Computed values

r2SCAN+rVV10 predicts that La6SnTe7 (R3) has an enthalpy of formation of -1.78 eV per atom.

DFT-r2SCAN predicts that triclinic KW5ReAsTe7 (P1, #1) has an enthalpy of formation of -0.15 eV per atom.